Computed values

SiO₂ (amorphous, surface OH: 4.1 nm⁻²), those unreacted O-H bonds that were held in place (2 per cell) around the step O-H* + SiMe3(OMe) → O-SiMe2(OMe)* + CH4, in-plane cell area of 1.5 nm² by finite-field PBEsol (remark: not checked against measurements; one small patch, and a learned potential made the glass; the product may have lower forms; each bond is taken as a local mode) => summed IR stretch intensity (after the step, E ⊥ surface) 14 km/mol
Si(100)-(2×1), with one H on each dimer atom, those unreacted Si-H bonds that were held in place (3 per cell) around the step Si-H* + Hf(MeCp)2Me(OMe) → Si-Hf(MeCp)2(OMe)* + CH4, 1.2 nm² cell by finite-field PBEsol (remark: not checked against measurements; each bond is taken as a local mode) => sum of the infrared intensities of their stretching vibrations before the step, for light polarized along the surface normal 41 km/mol
(112̄0)-oriented 4H-SiC with hydrogen surface termination outside the reaction site, those unreacted C-H bonds that were held in place (7 per cell) around the step SiH4(g) → SiH3* + H* (at two bonded surface atoms (bare Si and bare C)), in-plane cell area of 1.1 nm² by finite-field PBEsol (remark: not checked against measurements; the product may have lower forms; each bond is taken as a local mode) => summed IR stretch intensity (after the step, E ⊥ surface) 1 km/mol
InGaZnO₄ (amorphous, surface OH: 6.9 nm⁻²), those unreacted O-H bonds that were held in place (5 per cell) around the step O-H* + SiH3(NiPr2) → O-SiH3* + HNiPr2, in-plane cell area of 1.2 nm² by finite-field PBEsol (remark: not checked against measurements; one small patch, and a learned potential made the glass; each bond is taken as a local mode) => sum of the infrared intensities of their stretching vibrations before the step, for light polarized along the surface normal 70 km/mol